Calculated properties

H in Rh containing 1000 ppm Ir at 150 °C by DFT-PBE -> migration barrier 0.480 eV, trap's binding energy -0.0126 eV
rhombohedral Ir3Pt (No. 166) by DFT-r2SCAN -> magnetic moment 0.00 μB per atom